Simulation summary

YCrFeSi2 (I-4m2); r2SCAN; electrons per atom (filled shells, Y 4d) 2.2; band centre from the Fermi level (filled shells, Y 4d) -2.73 eV; electrons per atom (filled shells, Cr 3d) 5.2; band centre from the Fermi level (filled shells, Cr 3d) -1.91 eV; electrons per atom (filled shells, Fe 3d) 6.8; band centre from the Fermi level (filled shells, Fe 3d) -2.24 eV
C₉H₁₉NO₇ (P1); r2SCAN+rVV10; electrons per atom (filled shells, C 2p) 2.6; band centre from the valence band top (filled shells, C 2p) -5.07 eV; electrons per atom (filled shells, H 1s) 0.6; band centre from the valence band top (filled shells, H 1s) -5.27 eV; electrons per atom (filled shells, O 2p) 4.7; band centre from the valence band top (filled shells, O 2p) -3.12 eV
Ba₅PbP₂ (I4/mcm); r2SCAN+rVV10; electrons per atom (filled shells, Ba 5p) 6.0; band centre from the valence band top (filled shells, Ba 5p) -14.01 eV; electrons per atom (filled shells, Pb 6s) 1.8; band centre from the valence band top (filled shells, Pb 6s) -7.54 eV; electrons per atom (filled shells, Pb 6p) 4.3; band centre from the valence band top (filled shells, Pb 6p) -0.67 eV
K₂NaTcO₄ (I-4); r2SCAN; electrons per atom (filled shells, K 3p) 5.9; band centre from the valence band top (filled shells, K 3p) -14.25 eV; electrons per atom (filled shells, Tc 4d) 4.7; band centre from the valence band top (filled shells, Tc 4d) -4.99 eV; electrons per atom (filled shells, O 2p) 4.9; band centre from the valence band top (filled shells, O 2p) -4.18 eV
NiPtNbO₆ (P4₂nm); r2SCAN+U; electrons per atom (filled shells, Ni 3d) 8.1; band centre from the Fermi level (filled shells, Ni 3d) -2.92 eV; electrons per atom (filled shells, Pt 5d) 7.3; band centre from the Fermi level (filled shells, Pt 5d) -4.38 eV; electrons per atom (filled shells, Nb 4d) 2.5; band centre from the Fermi level (filled shells, Nb 4d) -4.35 eV
CoNb3Te8 (P-6m2); r2SCAN+rVV10; electrons per atom (filled shells, Te 5p) 4.2; band centre from the Fermi level (filled shells, Te 5p) -3.01 eV
V6FeSn (Pm-3); r2SCAN; electrons per atom (filled shells, Sn 5p) 3.2; band centre from the Fermi level (filled shells, Sn 5p) -3.70 eV
Ca5Cu2Rh2O12 (P1); r2SCAN+U; electrons per atom (filled shells, Cu 3d) 9.2; band centre from the valence band top (filled shells, Cu 3d) -3.84 eV; electrons per atom (filled shells, Rh 4d) 6.7; band centre from the valence band top (filled shells, Rh 4d) -4.26 eV; electrons per atom (filled shells, O 2p) 5.1; band centre from the valence band top (filled shells, O 2p) -2.79 eV
La₂Pd₂Pt₆Sb (Amm2); r2SCAN; electrons per atom (filled shells, La 5d) 1.9; band centre from the Fermi level (filled shells, La 5d) -3.15 eV; electrons per atom (filled shells, La 4f) 0.2; band centre from the Fermi level (filled shells, La 4f) -2.21 eV; electrons per atom (filled shells, Pd 4d) 9.3; band centre from the Fermi level (filled shells, Pd 4d) -3.09 eV
Ca₂Pt₄Zn₃Ga (P-4m2); r2SCAN; electrons per atom (filled shells, Pt 5d) 9.3; band centre from the Fermi level (filled shells, Pt 5d) -3.28 eV; electrons per atom (filled shells, Zn 3d) 10; band centre from the Fermi level (filled shells, Zn 3d) -7.29 eV; electrons per atom (filled shells, Ga 4s) 1.5; band centre from the Fermi level (filled shells, Ga 4s) -6.68 eV
C8H2ClIN2S2Se2 (Pc); r2SCAN+rVV10; electrons per atom (filled shells, Se 4p) 3.7; band centre from the valence band top (filled shells, Se 4p) -4.23 eV; electrons per atom (filled shells, S 3p) 3.8; band centre from the valence band top (filled shells, S 3p) -4.98 eV; electrons per atom (filled shells, I 5p) 4.8; band centre from the valence band top (filled shells, I 5p) -3.39 eV
Sr₃Co₄Ge₄ (I-43m); r2SCAN; electrons per atom (filled shells, Co 3d) 7.9; band centre from the Fermi level (filled shells, Co 3d) -1.88 eV; electrons per atom (filled shells, Ge 4s) 1.6; band centre from the Fermi level (filled shells, Ge 4s) -8.71 eV; electrons per atom (filled shells, Ge 4p) 3.5; band centre from the Fermi level (filled shells, Ge 4p) -2.61 eV
Y₂GaSi₃ (Imm2); r2SCAN; electrons per atom (filled shells, Si 3p) 2.9; band centre from the Fermi level (filled shells, Si 3p) -4.47 eV
GdAuSe₂ (P-42₁m); r2SCAN; electrons per atom (filled shells, Gd 5d) 1.9; electrons per atom (filled shells, Gd 4f) 7.1; band centre from the valence band top (filled shells, Gd 4f) -5.05 eV; electrons per atom (filled shells, Au 5d) 9.7; band centre from the valence band top (filled shells, Au 5d) -3.45 eV; electrons per atom (filled shells, Se 4p) 4.6
FeCoIr₂ (I-4m2); r2SCAN; electrons per atom (filled shells, Fe 3d) 6.6; band centre from the Fermi level (filled shells, Fe 3d) -3.28 eV; electrons per atom (filled shells, Co 3d) 7.7; band centre from the Fermi level (filled shells, Co 3d) -2.48 eV; electrons per atom (filled shells, Ir 5d) 8.0; band centre from the Fermi level (filled shells, Ir 5d) -3.72 eV
CaLaGa₃O₇ (P2₁); r2SCAN; electrons per atom (filled shells, Ga 4p) 0.8; band centre from the valence band top (filled shells, Ga 4p) -2.88 eV; electrons per atom (filled shells, O 2p) 5.0; band centre from the valence band top (filled shells, O 2p) -1.71 eV